Relaxed structures from a DFT study of Ru (Fm-3m); under a constant hydrostatic pressure of 4 GPa, in tension along [100]

They can include metastable forms, forms that only their symmetry keeps from distorting, and reference structures, such as a clean host or a free molecule. Many lattices were held, and may come from another functional.

The crystal (Ru), relaxed in r2SCAN with its tensile strain held at 1% and its other strains free, under a hydrostatic pressure of 4 GPa:
{"group": "I4/mmm", "cell": {"a": 2.657, "c": 3.808}, "sites": [["Ru", "2a", 0, 0, 0]]}

The crystal (Ru), relaxed in r2SCAN with its tensile strain held at 2.5% and its other strains free, under a hydrostatic pressure of 4 GPa:
{"group": "I4/mmm", "cell": {"a": 2.644, "c": 3.864}, "sites": [["Ru", "2a", 0, 0, 0]]}

The crystal (Ru), relaxed in r2SCAN with its tensile strain held at 5% and its other strains free, under a hydrostatic pressure of 4 GPa:
{"group": "I4/mmm", "cell": {"a": 2.626, "c": 3.959}, "sites": [["Ru", "2a", 0, 0, 0]]}

The crystal (Ru), relaxed in r2SCAN with its tensile strain held at 7.5% and its other strains free, under a hydrostatic pressure of 4 GPa:
{"group": "I4/mmm", "cell": {"a": 2.61, "c": 4.053}, "sites": [["Ru", "2a", 0, 0, 0]]}

The crystal (Ru), relaxed in r2SCAN with its tensile strain held at 10% and its other strains free, under a hydrostatic pressure of 4 GPa:
{"group": "I4/mmm", "cell": {"a": 2.595, "c": 4.147}, "sites": [["Ru", "2a", 0, 0, 0]]}

The crystal (Ru), relaxed in r2SCAN with its tensile strain held at 12.5% and its other strains free, under a hydrostatic pressure of 4 GPa:
{"group": "I4/mmm", "cell": {"a": 2.582, "c": 4.241}, "sites": [["Ru", "2a", 0, 0, 0]]}

The crystal (Ru), relaxed in r2SCAN with its tensile strain held at 15% and its other strains free, under a hydrostatic pressure of 4 GPa:
{"group": "I4/mmm", "cell": {"a": 2.57, "c": 4.336}, "sites": [["Ru", "2a", 0, 0, 0]]}

The crystal (Ru), relaxed in r2SCAN with its tensile strain held at 17.5% and its other strains free, under a hydrostatic pressure of 4 GPa:
{"group": "I4/mmm", "cell": {"a": 2.558, "c": 4.43}, "sites": [["Ru", "2a", 0, 0, 0]]}

The crystal (Ru), relaxed in r2SCAN with its tensile strain held at 20% and its other strains free, under a hydrostatic pressure of 4 GPa:
{"group": "I4/mmm", "cell": {"a": 2.545, "c": 4.524}, "sites": [["Ru", "2a", 0, 0, 0]]}

The crystal (Ru), relaxed in r2SCAN with its tensile strain held at 25% and its other strains free, under a hydrostatic pressure of 4 GPa:
{"group": "I4/mmm", "cell": {"a": 2.519, "c": 4.713}, "sites": [["Ru", "2a", 0, 0, 0]]}

The crystal (Ru), relaxed in r2SCAN with its tensile strain held at 27.5% and its other strains free, under a hydrostatic pressure of 4 GPa:
{"group": "I4/mmm", "cell": {"a": 2.507, "c": 4.807}, "sites": [["Ru", "2a", 0, 0, 0]]}

The crystal (Ru), relaxed in r2SCAN with its tensile strain held at 30% and its other strains free, under a hydrostatic pressure of 4 GPa:
{"group": "I4/mmm", "cell": {"a": 2.496, "c": 4.901}, "sites": [["Ru", "2a", 0, 0, 0]]}

The crystal (Ru), relaxed in r2SCAN with its tensile strain held at 32.5% and its other strains free, under a hydrostatic pressure of 4 GPa:
{"group": "I4/mmm", "cell": {"a": 2.484, "c": 4.995}, "sites": [["Ru", "2a", 0, 0, 0]]}

The crystal (Ru), relaxed in r2SCAN with its tensile strain held at 22.5% and its other strains free, under a hydrostatic pressure of 4 GPa:
{"group": "I4/mmm", "cell": {"a": 2.532, "c": 4.618}, "sites": [["Ru", "2a", 0, 0, 0]]}

The crystal (Ru), relaxed in PBEsol with its tensile strain held at 1% and its other strains free, under a hydrostatic pressure of 4 GPa:
{"group": "I4/mmm", "cell": {"a": 2.646, "c": 3.792}, "sites": [["Ru", "2a", 0, 0, 0]]}

The crystal (Ru), relaxed in PBEsol with its tensile strain held at 2.5% and its other strains free, under a hydrostatic pressure of 4 GPa:
{"group": "I4/mmm", "cell": {"a": 2.634, "c": 3.849}, "sites": [["Ru", "2a", 0, 0, 0]]}

The crystal (Ru), relaxed in PBEsol with its tensile strain held at 5% and its other strains free, under a hydrostatic pressure of 4 GPa:
{"group": "I4/mmm", "cell": {"a": 2.616, "c": 3.943}, "sites": [["Ru", "2a", 0, 0, 0]]}

The crystal (Ru), relaxed in PBEsol with its tensile strain held at 7.5% and its other strains free, under a hydrostatic pressure of 4 GPa:
{"group": "I4/mmm", "cell": {"a": 2.6, "c": 4.036}, "sites": [["Ru", "2a", 0, 0, 0]]}

The crystal (Ru), relaxed in PBEsol with its tensile strain held at 10% and its other strains free, under a hydrostatic pressure of 4 GPa:
{"group": "I4/mmm", "cell": {"a": 2.585, "c": 4.13}, "sites": [["Ru", "2a", 0, 0, 0]]}

The crystal (Ru), relaxed in PBEsol with its tensile strain held at 12.5% and its other strains free, under a hydrostatic pressure of 4 GPa:
{"group": "I4/mmm", "cell": {"a": 2.572, "c": 4.224}, "sites": [["Ru", "2a", 0, 0, 0]]}

The crystal (Ru), relaxed in PBEsol with its tensile strain held at 15% and its other strains free, under a hydrostatic pressure of 4 GPa:
{"group": "I4/mmm", "cell": {"a": 2.561, "c": 4.318}, "sites": [["Ru", "2a", 0, 0, 0]]}

The crystal (Ru), relaxed in PBEsol with its tensile strain held at 17.5% and its other strains free, under a hydrostatic pressure of 4 GPa:
{"group": "I4/mmm", "cell": {"a": 2.548, "c": 4.412}, "sites": [["Ru", "2a", 0, 0, 0]]}

The crystal (Ru), relaxed in PBEsol with its tensile strain held at 20% and its other strains free, under a hydrostatic pressure of 4 GPa:
{"group": "I4/mmm", "cell": {"a": 2.536, "c": 4.506}, "sites": [["Ru", "2a", 0, 0, 0]]}

The crystal (Ru), relaxed in PBEsol with its tensile strain held at 25% and its other strains free, under a hydrostatic pressure of 4 GPa:
{"group": "I4/mmm", "cell": {"a": 2.51, "c": 4.694}, "sites": [["Ru", "2a", 0, 0, 0]]}

The crystal (Ru), relaxed in PBEsol with its tensile strain held at 27.5% and its other strains free, under a hydrostatic pressure of 4 GPa:
{"group": "I4/mmm", "cell": {"a": 2.499, "c": 4.787}, "sites": [["Ru", "2a", 0, 0, 0]]}

The crystal (Ru), relaxed in PBEsol with its tensile strain held at 30% and its other strains free, under a hydrostatic pressure of 4 GPa:
{"group": "I4/mmm", "cell": {"a": 2.488, "c": 4.881}, "sites": [["Ru", "2a", 0, 0, 0]]}

The crystal (Ru), relaxed in PBEsol with its tensile strain held at 32.5% and its other strains free, under a hydrostatic pressure of 4 GPa:
{"group": "I4/mmm", "cell": {"a": 2.477, "c": 4.975}, "sites": [["Ru", "2a", 0, 0, 0]]}

The crystal (Ru), relaxed in PBEsol with its tensile strain held at 22.5% and its other strains free, under a hydrostatic pressure of 4 GPa:
{"group": "I4/mmm", "cell": {"a": 2.523, "c": 4.6}, "sites": [["Ru", "2a", 0, 0, 0]]}

The crystal (Ru), relaxed in RPBE with its tensile strain held at 1% and its other strains free, under a hydrostatic pressure of 4 GPa:
{"group": "I4/mmm", "cell": {"a": 2.687, "c": 3.85}, "sites": [["Ru", "2a", 0, 0, 0]]}

The crystal (Ru), relaxed in RPBE with its tensile strain held at 2.5% and its other strains free, under a hydrostatic pressure of 4 GPa:
{"group": "I4/mmm", "cell": {"a": 2.674, "c": 3.907}, "sites": [["Ru", "2a", 0, 0, 0]]}

The crystal (Ru), relaxed in RPBE with its tensile strain held at 5% and its other strains free, under a hydrostatic pressure of 4 GPa:
{"group": "I4/mmm", "cell": {"a": 2.656, "c": 4.003}, "sites": [["Ru", "2a", 0, 0, 0]]}

The crystal (Ru), relaxed in RPBE with its tensile strain held at 7.5% and its other strains free, under a hydrostatic pressure of 4 GPa:
{"group": "I4/mmm", "cell": {"a": 2.64, "c": 4.098}, "sites": [["Ru", "2a", 0, 0, 0]]}

The crystal (Ru), relaxed in RPBE with its tensile strain held at 10% and its other strains free, under a hydrostatic pressure of 4 GPa:
{"group": "I4/mmm", "cell": {"a": 2.626, "c": 4.193}, "sites": [["Ru", "2a", 0, 0, 0]]}

The crystal (Ru), relaxed in RPBE with its tensile strain held at 12.5% and its other strains free, under a hydrostatic pressure of 4 GPa:
{"group": "I4/mmm", "cell": {"a": 2.613, "c": 4.288}, "sites": [["Ru", "2a", 0, 0, 0]]}

The crystal (Ru), relaxed in RPBE with its tensile strain held at 15% and its other strains free, under a hydrostatic pressure of 4 GPa:
{"group": "I4/mmm", "cell": {"a": 2.602, "c": 4.384}, "sites": [["Ru", "2a", 0, 0, 0]]}

The crystal (Ru), relaxed in RPBE with its tensile strain held at 17.5% and its other strains free, under a hydrostatic pressure of 4 GPa:
{"group": "I4/mmm", "cell": {"a": 2.59, "c": 4.479}, "sites": [["Ru", "2a", 0, 0, 0]]}

The crystal (Ru), relaxed in RPBE with its tensile strain held at 20% and its other strains free, under a hydrostatic pressure of 4 GPa:
{"group": "I4/mmm", "cell": {"a": 2.577, "c": 4.574}, "sites": [["Ru", "2a", 0, 0, 0]]}

The crystal (Ru), relaxed in RPBE with its tensile strain held at 25% and its other strains free, under a hydrostatic pressure of 4 GPa:
{"group": "I4/mmm", "cell": {"a": 2.552, "c": 4.765}, "sites": [["Ru", "2a", 0, 0, 0]]}

The crystal (Ru), relaxed in RPBE with its tensile strain held at 27.5% and its other strains free, under a hydrostatic pressure of 4 GPa:
{"group": "I4/mmm", "cell": {"a": 2.54, "c": 4.86}, "sites": [["Ru", "2a", 0, 0, 0]]}

The crystal (Ru), relaxed in RPBE with its tensile strain held at 30% and its other strains free, under a hydrostatic pressure of 4 GPa:
{"group": "I4/mmm", "cell": {"a": 2.53, "c": 4.956}, "sites": [["Ru", "2a", 0, 0, 0]]}

The crystal (Ru), relaxed in RPBE with its tensile strain held at 32.5% and its other strains free, under a hydrostatic pressure of 4 GPa:
{"group": "I4/mmm", "cell": {"a": 2.518, "c": 5.051}, "sites": [["Ru", "2a", 0, 0, 0]]}

The crystal (Ru), relaxed in RPBE with its tensile strain held at 22.5% and its other strains free, under a hydrostatic pressure of 4 GPa:
{"group": "I4/mmm", "cell": {"a": 2.565, "c": 4.67}, "sites": [["Ru", "2a", 0, 0, 0]]}
